Computed values

crystal  space group  theory  remark  alloy formation enthalpy from the P3m1 parent compounds SnSi2CGe2 and PbSi2CGe2 [meV atom⁻¹]
PbSnSi4C2Ge4  Cm  GAM  doubtful: it includes the strain energy of another functional's geometry  -1.989